According to DFT-HSE06, Ga on Al's site next to S on N's site in wurtzite AlN (space group P63mc) (charge 0, spin 1/2, about Cs symmetry, nucleus: Al with 4 N at 1.87 to 1.90 Å, 4.93 Å from the atom with the most spin, mean of 2 alike) (remark: the isotropic part lacks core polarization) has a ²⁷Al principal hyperfine constant Aii (smallest in magnitude) of 30.5 MHz, a ²⁷Al principal hyperfine constant Aii (middle in magnitude) of 30.6 MHz and a ²⁷Al principal hyperfine constant Aii (largest in magnitude) of 34.4 MHz. At the RPBE//rev-vdW-DF2 level, *Co(CO)₃(NO) decomposition to *Co(CO)₃ + *NO over the Si-terminated (111) facet of CoSi₂ already covered by 5.4 N adatoms per nm² (slab cell with a surface area of 1.12 nm²) (remark: the surface itself rearranges; the layer rearranges into a higher form than its reference, and a lower one may exist; the layer has a lower arrangement that the search missed; the barrier may be too high, as the path starts above the reactants' lowest state; the saddle has no imaginary mode on a rigid slab; may include a further rebuilding of the surface; the layer is metastable) shows an activation barrier relative to the adsorbed reactant of 1.03 eV. At the DD-PBE0 on HSE06 geometries level, substitutional technetium on the titanium site in antiferrodistortive SrTiO₃ (charge -1, spin 1, about C2h symmetry, nucleus: Ti with 6 O at 1.87 to 2.00 Å, 3.88 Å from the atom with the most spin, mean of 2 alike) (remark: not checked against measurements; some of the distortion may be the host's own) shows a CQ(⁴⁷Ti) of -13.4 MHz. At the RPBE//rev-vdW-DF2 level, the reaction Ru(C2H5)Cp(CO)2* → RuCp(CO)2* + C2H5* on Ru(10-15) precovered with 1.8 (Cp) per nm² (slab cell with a surface area of 1.69 nm²) (remark: the barrier may be far too high, as the path may not begin at the reactant's lowest pose) shows an activation barrier relative to the adsorbed reactant of 1.20 eV and a transition-state energy referenced to the vapour-phase reactant of 0.66 eV. At the DFT-HSE06 level, Hf on Sb's site in BiSbTe3 (space group P2/m) (an ordered alloy) shows a distance between Hf and its nearest neighbor Te in the +1 charge state of 2.91 angstrom and a Hf off-site displacement, q = +1 of 0.17 angstrom. At the DFT-HSE06 level, indium in an interstitial position in cubic Y₂O₃ (space group Ia3̄) (in the most stable geometry along its diffusion pathway) (remark: not checked against measurements) shows a relaxation volume (charge state +1, electron reservoir at the VBM) of 19.4 Å3 and a defect relaxation volume in charge state +1 at EF = E_CBM of 24.0 Å3. According to DD-PBE0 on HSE06 geometries, substitutional mercury on the silicon site in beta-Si₃N₄ (space group P6₃/m) (charge -1, spin 1/2, about Cs symmetry, nucleus: N with 2 Si at 1.65 to 1.66 Å and 1 Hg at 2.07 Å, 3.39 Å from the atom with the most spin, mean of 2 alike) has a ¹⁴N isotropic hyperfine coupling constant of 2.50 MHz, a nitrogen-14 anisotropic hyperfine parameter (A∥ − a)/2 of 3.18 MHz, a ¹⁴N quadrupole coupling constant e²qQ/h of -1.75 MHz and a net unpaired spin inside the atomic Voronoi polyhedron of 0.054 electrons. At the r2SCAN on HSE06 geometries level, substitutional tantalum on the hafnium site adjacent to substitutional lutetium on the hafnium site in monoclinic HfO₂ (space group P2₁/c) (charge +1, spin 1/2, about C1 symmetry, nucleus: O with 1 Ta at 1.91 Å, 1 Hf at 2.19 Å and 1 Lu at 2.20 Å, 2.85 Å from the atom with the most spin) (remark: in a test radical the isotropic part was over 25% off the all-electron value) shows an isotropic part of the ¹⁷O hyperfine tensor of -7.59 MHz and a uniaxial hyperfine constant b of the oxygen-17 nucleus (A∥ = a + 2b) of -6.30 MHz. At the B3LYP-D4/C-PCM level, the fifth intermediate in the aqueous cleavage of the Si-N bond of Si(NH2)2(OH)-N(SiH3)2 (a cluster model of silicon nitride) by H2F3⁻ (3 further explicit waters, etchant at 1 mol/L, associative path; at this point: adduct) shows a Si-N bond distance (bond to the leaving group) of 2.106 angstrom. According to ωB97M-V//ωB97X-D3(BJ), the gas-phase dissociation Ga(NH2)(NHtBu)2⁻ → Ga(NH2)(NHtBu)⁻ + NHtBu (remark: not checked against measurements; the ion is at best metastable) has an energy change on dissociation at 0 K of 1.88 eV. According to PBE0-D3(BJ)/SMD//B3LYP-D4 with no outer waters and a literature proton hydration energy, the aqueous acid–base equilibrium [Au(C₂HO₄)(H₂O)] ⇌ H⁺ + [Au(C₂O₄)(H₂O)]⁻ (ligand, in any protonation state: oxalate) (remark: the same calculation in ωB97M-V/SMD missed its lab check; the method's mean absolute error on like measurements is 4.1 log units) has a −log Ka at 25 °C of 4.4. According to DFT-HSE06, substitutional gold on the tin site in rutile SnO₂ (space group P4₂/mnm) (charge -1, spin 1, about D2h symmetry, nucleus: Sn with 6 O at 2.02 to 2.07 Å, 3.72 Å from the atom with the most spin, mean of 4 alike) (remark: the ground state is unsure; the isotropic part lacks core polarization) has a smallest-magnitude principal value of the ¹¹⁹Sn hyperfine tensor of -13.5 MHz, an A(¹¹⁹Sn) principal value (middle in magnitude) of -14.5 MHz and a largest-magnitude principal value of the ¹¹⁹Sn hyperfine tensor of -22.2 MHz. At the LAK on r2SCAN geometries level, an H atom (neighbours Zn at 1.66 Å (which has 3 O), Zn at 1.82 Å (3 O), Zn at 2.21 Å (3 O); nearest O at 2.81 and 2.91 Å) at an O vacancy holding one H (charge +1; as H on metal; the missing O was bonded to 4 Zn; nearest metals Zn at 1.8 Å, Zn at 1.8 Å, Zn at 2.0 Å, Zn at 2.4 Å and Zn at 3.1 Å) in amorphous In-Zn mixed oxide with a molar In-to-Zn ratio of 1:2 (remark: such values missed their lab check, which had only other elements; a learned potential made the glass) shows a NQCC C_Q for ²H of 0.054 MHz and an electric-field-gradient (EFG) asymmetry η of 0.41. At the HSE06-D3(BJ)//r2SCAN+rVV10 level, the etch step SF4(g) → F (on 1 Mg) + SF3 (on 2 Mg and 1 O), with the surface's Mg-O parted (SF4 breaking its S-F bond) on bare MgO(100) (1.41 nm² cell) shows a calculated thin-slab energy gap before the reaction step, taking surface states into account of 4.87 eV, an energy of the highest occupied state of the initial slab, referenced to vacuum of -6.11 eV, an E_LUMO (slab, before reaction, vs. vacuum) of -1.24 eV and a calculated bandgap of the thin slab with surface states in the adsorbed-product configuration of 4.82 eV. At the r2SCAN ΔSCF level, an O atom (neighbours Ga at 1.92 Å (which has 6 O), Ga at 1.97 Å (5 O), In at 2.06 Å (5 O); 2.52 Å from the defect) at an O vacancy (charge 0; the missing O was bonded to 2 In and 1 Ga; nearest metals Ga at 1.5 Å, In at 1.9 Å, In at 2.4 Å, In at 3.2 Å and Ga at 3.3 Å) in amorphous In-Ga oxide (In:Ga = 2:1) (remark: not checked against measurements; a learned potential made the glass) shows an O 1s core-level shift (CLS) from the mean O binding energy in the pristine film of -0.32 eV. According to LAK with a full core hole on r2SCAN geometries, an O atom (neighbours Zn at 1.80 Å (which has 3 O), Ga at 1.89 Å (4 O), Zn at 1.99 Å (5 O), Zn at 2.16 Å (4 O); 3.59 Å from the defect) at an O vacancy (charge +2; the missing O was bonded to 1 Ga and 3 Zn; nearest metals Zn at 2.5 Å, Zn at 2.7 Å, Zn at 2.8 Å, Zn at 2.9 Å and Ga at 3.0 Å) in amorphous Ga-Zn mixed oxide with a molar Ga-to-Zn ratio of 1:2 (spectrum broadened by 1 eV, photon energies calibrated using the experimental ZnO peak) (remark: such values missed their lab check; a learned potential made the glass; includes a lasting rearrangement of the glass) has a leading-edge position of the O K-edge XAS at σ_abs = 0.25 Mb of 531.83 eV, an O K-edge XAS centroid (528–548 eV) of 538.85 eV, a photon energy of the 1st of 2 absorption maxima at the oxygen K edge of 537.6 eV and an energy of the 2nd of 2 peaks in the O K-edge XANES of 541.8 eV.